Calculations on an O atom (bonded to 2 In and 1 Ga; 3.83 Å from the defect) at an O vacancy (charge +2; the missing O was bonded to 1 In and 2 Ga; nearest metals In at 2.2 Å, Ga at 2.4 Å, Ga at 2.8 Å, In at 2.9 Å and In at 3.4 Å) in amorphous In-Ga oxide (In:Ga = 1:1) with r²SCAN (remark: not checked against measurements; a learned potential made the glass; includes a lasting rearrangement of the glass; without the cell's charged background, about 0.2 eV higher per unit of positive charge; with the core hole its sign may differ) yield an initial-state contribution to the O 1s binding energy shift from the average over O atoms in the defect-free film of -0.13 eV and an initial-state O 1s core-level binding energy shift relative to the same atom in the defect-free structure of 0.04 eV.
With r²SCAN, we obtain for Si on Ge's site next to interstitial F in diamond-cubic Ge (Fd-3m) (at the measured lattice, charge +1, C1 symmetry, local vibrational mode: the highest of 4, shared by the defect's Si and F) a vibrational frequency in the harmonic approximation of 641 1/cm, a harmonic mode frequency ω (64-site supercell, Brillouin zone sampled at one point) of 646 1/cm and a harmonic frequency with the defect's ²⁸Si replaced by ³⁰Si of 634 1/cm.
Calculations on the etch step (*O)SiF3 + HF(g) → *OH + SiF4(g) (HF breaking the last Si-O back bond, with a neighbouring group of the surface as the proton's relay; once the site has reacted with 2 HF) on α-quartz SiO2(10-10) surface with 7.6 vicinal Si-OH groups per nm² (1.31 nm² cell) with r2SCAN+rVV10 (remark: this method missed its lab check on barriers; a higher saddle may lie on the way; other bonds change too; the saddle covers only a later part of the step) yield an activation energy from the adsorbed state of 0.63 eV and a TS energy relative to isolated reactants of -0.03 eV.
Calculations on the reaction Si-N + H2S → Si-SH + H-N of one molecule with one Si-N bond in a-Si2N2O (at one 1.75 Å bond picked as typical, with the attacked Si bonded to 1 O and 3 N, and the leaving N to 3 Si at angles of 87° and 134° to the bond, before the molecule comes) with r2SCAN+rVV10 (remark: a learned potential made the glass) yield a partial charge of the attacked silicon from Bader analysis of 3.13 e and a partial charge (Bader) on the leaving N of -2.26 e.
Calculations on a C atom (in a molecule with no bond to the surface; bonded to 3 H and C; one of 3 alike) of intact adsorbed AlEt3 on Ru(0001) with 1 ML of H in fcc sites (coverage 0.99 per nm²) with r2SCAN ΔSCF on r2SCAN+rVV10 geometries (remark: not checked against measurements) yield a core-level C 1s binding-energy shift (relative to C bonded to 3 H and C in gaseous AlEt3, after adding the adsorbate-free surface's work function) of -1.58 eV, an initial-state part of the C 1s shift (relative to C bonded to 3 H and C in gaseous AlEt3, after adding the adsorbate-free surface's work function) of 0.01 eV and a final-state (screening) part of the C 1s shift (relative to C bonded to 3 H and C in gaseous AlEt3, after adding the adsorbate-free surface's work function) of -1.59 eV.
With RPBE//rev-vdW-DF2, we obtain for a layer of adsorbed Al(CH3) on the Al/Cu-terminated (101) facet of θ-CuAl2 (1.41 nm² cell) (remark: not checked against measurements) a mean formation energy per adsorbate at 10.7 per nm², against Al(s), CH4(g) and H2(g) of 1.00 eV.
With G0W0@ωB97X-D3(BJ)//ωB97X-D3(BJ), we obtain for gaseous MgS (name: magnesium monosulfide) (remark: not checked against measurements) an IE of occupied level 2, numbered from the top with degenerate levels merged of 9.2 eV and an IE of occupied level 3, numbered from the top with degenerate levels merged of 18.3 eV.
With PBEsol ΔSCF on r2SCAN+rVV10 geometries, we obtain for a C atom (in a molecule with no bond to the surface; bonded to 3 H and Si; one of 3 alike) of intact adsorbed SiMe3(NEt2) on hydroxylated (0001) surface of α-Al2O3 with a bridging OH density of 15.3 nm⁻² (coverage 0.73 per nm²) (remark: its lab check passed, but had no case like this) a C 1s binding energy (referenced to the vacuum level of the adsorbate-free surface, calibrated to one measured line) of 288.99 eV.
With r²SCAN, we obtain for a Ga atom (bonded to 4 O; to 5 O without the defect; 2.43 Å from the defect) at an O vacancy holding one H (charge +1; as H on metal; the missing O was bonded to 3 Ga; nearest metals Ga at 1.9 Å, Ga at 2.0 Å, Ga at 2.4 Å, Ga at 2.8 Å and Ga at 3.6 Å) in amorphous Ga2O3 (remark: such values missed their lab check; a learned potential made the glass) a NQCC C_Q for Ga-71 of 15.3 MHz and a quadrupolar asymmetry parameter ηQ of 0.22.
With r²SCAN, we obtain for an In atom (bonded to 6 O; 3.11 Å from the defect) at an O vacancy (charge +2; the missing O was bonded to 2 In and 1 Ga; nearest metals Ga at 2.3 Å, In at 2.5 Å, In at 2.6 Å, Zn at 2.9 Å and In at 3.1 Å) in amorphous oxide with a metal composition of In:Ga:Zn = 3:2:1 (remark: not checked against measurements; a learned potential made the glass; without the cell's charged background, about 0.2 eV higher per unit of positive charge; with the core hole its sign may differ) an initial-state contribution to the In 1s binding energy shift from the average over In atoms in the defect-free film of -0.33 eV and an initial-state In 1s core-level binding energy shift relative to the same atom in the defect-free structure of -0.29 eV.
Calculations on an In atom (bonded to 5 O; 3.78 Å from the defect) at interstitial H (charge -1; as H on metal; nearest metals Ga at 1.6 Å, Ga at 2.0 Å, Ga at 2.9 Å, In at 3.0 Å and Zn at 3.3 Å) in amorphous oxide with a metal composition of In:Ga:Zn = 1:3:6 with HSE06 on r2SCAN geometries (remark: such values missed their lab check, which had only other elements; a learned potential made the glass; usually not the lowest form at this charge) yield a QCC C_Q for In-115 of -158 MHz.
With r2SCAN+rVV10, we obtain for the band of the bend of OH bonded to two Hf (the 5th highest in wavenumber of 5 such; one mode per cell) at the reacting site after the step O-H* + TiCl4 → O-TiCl3* + HCl on hydroxylated m-HfO2(-111) (2.3 terminal OH and 2.3 μ-OH per nm²) (1.3 nm² cell) (remark: not checked against measurements; the product may have lower forms) an integrated IR absorption intensity per cell, polarised along the surface normal of 3.5 km/mol.
With r2SCAN with half a core hole, we obtain for an O atom (neighbours Ga at 1.83 Å (which has 4 O), Ga at 1.84 Å (4 O), In at 2.33 Å (4 O); 3.62 Å from the defect) at an O vacancy (charge 0; the missing O was bonded to 1 In, 1 Ga and 1 Zn; nearest metals Zn at 1.5 Å, In at 1.6 Å, Ga at 2.6 Å, Ga at 3.3 Å and In at 3.7 Å) in non-crystalline InGaZnO4 formed by cooling at 3 kelvin per picosecond (remark: such values missed their lab check; a learned potential made the glass) an O K-edge absorption onset shift relative to the same atom without the defect of -0.35 eV and a shift of the intensity-weighted mean energy of the O K-edge absorption vs. the same atom with the defect absent of -0.05 eV.
Calculations on the reaction ScCp3* → Sc(cyclo[CCHCHCHCH])Cp2* + H* on Al/Sc-terminated Al3Sc(111) precovered with 2.5 CH3CH(CH2)CH3 per nm² (2.03 nm² cell) with harmonic transition-state theory on optB88-vdW//rev-vdW-DF2 (remark: the same calculation in rev-vdW-DF2 missed its lab check on clean surfaces' barriers; may be too fast, as any rise to the separated fragments isn't counted) yield a decadic logarithm of the forward rate coefficient in s⁻¹ at 200 °C of 9.1, a decadic logarithm of the forward rate coefficient in s⁻¹ at 300 °C of 9.6 and a decadic logarithm of the forward rate coefficient in s⁻¹ at 400 °C of 10.0.
With HISS, we obtain for antisite aluminum on the nitrogen sublattice in aluminium nitride (AlN) (net spin 2 μB at charge +2 and 3 μB at charge +1) (remark: such values missed their lab check) a luminescence band width at 0 K for capture of an electron by the defect with charge +2 of 0.50 eV and a full width at half maximum of the emission band at 0 K for hole capture at charge +1 of 0.42 eV.
Calculations on the oxygen–hydrogen complex (O(P)–H(i)) in gallium monophosphide (GaP) (charge +1, spin 1/2, about Cs symmetry, nucleus: P with 4 Ga at 2.34 to 2.36 Å, 2.34 Å from the atom with the most spin) with DD-PBE0 on HSE06 geometries (remark: this charge is never the stable one) yield a net spin within the atom's Voronoi cell of 0.043 electrons.
With HSE06, we obtain for cobalt substituting for hafnium in hafnon (hafnium(IV) silicate) (charge -1, spin 2, about C2v symmetry, nucleus: O with 1 Si at 1.59 Å and 1 Hf at 2.01 Å, 2.64 Å from the atom with the most spin, mean of 2 alike) a ¹⁷O A-tensor eigenvalue of smallest magnitude of 0.20 MHz, a principal component of A(¹⁷O) with the second-largest magnitude of 0.22 MHz, a ¹⁷O A-tensor eigenvalue of largest magnitude of -3.45 MHz and a core correction A1c to the ¹⁷O Fermi-contact hyperfine coupling of 0.60 MHz.
With LDA on r2SCAN+rVV10 geometries, we obtain for a free-standing (0001) film of 7 cation layers cut from α (corundum, R-3c) Al2O3 (indexed on a 4.8 × 4.8 × 13.0 Å cell, 2×2 cell, bare, doped with 1 Ga for Al per 78 Å² cell, dopants in the outermost cation layer) (remark: the same calculation in r2SCAN+rVV10 missed its lab check) a segregation energy of Ga from the film's middle, negative if favorable of -0.614 eV per Ga.
With r²SCAN, we obtain for a Ga atom (bonded to 4 O; 3.00 Å from the defect) at interstitial H (charge +1; as a hydroxyl; nearest metals Ga at 2.3 Å, Ga at 2.7 Å, In at 2.7 Å, Ga at 2.8 Å and Ga at 2.9 Å) in amorphous indium-gallium oxide (1:2 In:Ga) (remark: not checked against measurements; a learned potential made the glass; includes a lasting rearrangement of the glass; without the cell's charged background, about 0.2 eV higher per unit of positive charge; with the core hole its sign may differ) an initial-state contribution to the Ga 1s binding energy shift from the average over Ga atoms in the defect-free film of 0.15 eV and an initial-state Ga 1s core-level binding energy shift relative to the same atom in the defect-free structure of 0.04 eV.
With PBEsol + Boltzmann transport, we obtain for Ca2Pt2Cd (Immm) (remark: the same calculation in r2SCAN missed its lab check) an electron-phonon resistivity at 373 K along [100] of 10.9 uOhm cm, a b-axis phonon-limited resistivity at 373 K of 13.6 uOhm cm, a phonon-limited electrical resistivity along c at 373 K of 17.1 uOhm cm and an orientationally averaged phonon-limited resistivity at 373 K of 13.4 uOhm cm.
Calculations on As on Se's site in free-standing monolayer PdSe2 (pentagonal) with r2SCAN+rVV10 (remark: not checked against measurements) yield a ΔHf for q = 0 with solid As and solid Se as reservoirs of 0.72 eV.
With r2SCAN+rVV10, we obtain for a single Zr adatom on Ag(100) a d_min(adatom–Ag) at the saddle point of the lowest-energy hopping path of 2.65 angstrom, a perpendicular height at the transition state for the most favourable hop, referenced to the clean surface's highest atom of 1.93 angstrom, an atoms-in-molecules (AIM) charge at the saddle point of the minimum-barrier hop of 0.93 e and an absolute Hirshfeld spin moment of the adatom at the saddle point of the easiest hop of 1.88 Bohr magnetons.
Calculations on a single Au atom adsorbed at the B step edge (triangular microfacet) of Zr(0001) with PBEsol yield an adatom energy at the step bottom relative to the terrace of -0.315 eV.
Calculations on a Zn atom (neighbours O at 1.90, 1.92, 2.00 and 2.19 Å; nearest metal Ga at 3.06 Å; 2.63 Å from the defect) at interstitial H (charge +1; as a hydroxyl; nearest metals Zn at 2.4 Å, Ga at 2.5 Å, Zn at 2.6 Å, Ga at 2.6 Å and Zn at 2.8 Å) in amorphous Ga-Zn oxide (Ga:Zn = 1:5) with r²SCAN (remark: not checked against measurements; a learned potential made the glass; without the cell's charged background, about 0.2 eV higher per unit of positive charge; with the core hole its sign may differ) yield an initial-state contribution to the Zn 1s binding energy shift from the average over Zn atoms in the defect-free film of 0.40 eV and an initial-state Zn 1s core-level binding energy shift relative to the same atom in the defect-free structure of 0.57 eV.
With r2SCAN+rVV10, we obtain for wurtzite GaN with Mg on 8.33% of the cation sites and Si on 8.33% of the cation sites ((0001) film at +2% biaxial strain, one quasi-random Ga40Mg4Si4N48 cell) an average Born effective charge of Ga perpendicular to the c axis of 2.67 e, an average Born effective charge of Ga, ∥ c of 2.78 e, an average Born effective charge of Mg perpendicular to the c axis of 1.85 e, an average Born effective charge of Mg, ∥ c of 2.01 e, an average Born effective charge of Si perpendicular to the c axis of 3.18 e and an average Born effective charge of Si, ∥ c of 3.17 e.
With r²SCAN, we obtain for an O atom (bonded to 4 In; 3.70 Å from the defect) at interstitial H (charge +1; as a hydroxyl; nearest metals Ga at 2.5 Å, In at 2.6 Å, In at 2.6 Å, In at 2.9 Å and In at 3.1 Å) in amorphous oxide with a metal composition of In:Ga:Zn = 5:1:3 (remark: not checked against measurements; a learned potential made the glass; without the cell's charged background, about 0.2 eV higher per unit of positive charge; with the core hole its sign may differ) an initial-state contribution to the O 1s binding energy shift from the average over O atoms in the defect-free film of 0.21 eV and an initial-state O 1s core-level binding energy shift relative to the same atom in the defect-free structure of 0.29 eV.
With HSE06-D3//r2SCAN+rVV10, we obtain for WF6 adsorbed on hydroxylated monoclinic ZrO2(-111), with 2.3 terminal OH, 2.3 bridging OH and 2.3 H2O per nm² (coverage 0.75 per nm², intact) (remark: not checked against measurements; partly dissociated, with a bond stretched by over 18%; a bond of the surface opens) an adsorbate binding energy Eb (more negative = stronger binding) of -2.65 eV.
Calculations on the etch step (*Si)2SiF2 + Br(g) → (*Si)SiBrF2 + *Si• (Br• breaking the Si-Si back bond; once the site has reacted with 1 F2) on Si(111) capped by a monolayer of F, one on each topmost Si (1.15 nm² cell) with HSE06-D3(BJ)//r2SCAN+rVV10 (remark: not checked against measurements; an adsorbed atom starts beneath the surface; without the halogen atom's spin-orbit coupling) yield a binding energy of the reactant on the surface before reaction (negative if bound) of -0.13 eV.
Calculations on one impact of a neutral 50 eV Ar atom on bare MgO(100) (incident along the normal, aimed at a point 0.1 Å from the highest atom, which is O, on a line that passes 0.09 Å from O at the top and 0.10 Å from Mg 2.1 Å below the top, slab at 0 K, depths below the host's highest atom, negative above it) with r2SCAN molecular dynamics (remark: one trajectory, not a mean) yield a slab kinetic energy at 362.2 fs of 12.11 eV.
With r²SCAN, we obtain for the gallium–zinc complex (Ga(In)–Zn(In)) in bixbyite diindium trioxide (charge -1, on the In site with 6 O at 2.18 Å and the In site with 6 O at 2.13 to 2.23 Å) (remark: such values missed their lab check) an initial-state O 1s BE shift vs. the perfect crystal (avg. of 2 atoms, 3.5 Å from defect center) of -0.39 eV and an O 1s initial-state CLS (binding-energy scale, perfect-crystal reference) of one atom at a distance of 3.6 Å from the defect centre of -0.65 eV.
With PBEsol on HSE06 geometries, we obtain for Fe on Ge's site in rutile GeO2 (P42/mnm) (charge 0, spin 1, about D2h symmetry) a net unpaired spin on all iron atoms combined of 1.63 electrons, a net unpaired spin on all germanium atoms combined of 0.00 electrons and a net unpaired spin on all oxygen atoms combined of 0.37 electrons.
Calculations on an intermediate in the gas-phase ligand-exchange reaction RhHCl2 + BH3 → RhH2Cl + BH2Cl (triplet, with both the old and the new bonds, off the path) with PW6B95-D3(BJ)//ωB97X-D3(BJ) (remark: not checked against measurements) yield a ΔH(298 K) relative to separated reactants of -131.8 kJ/mol.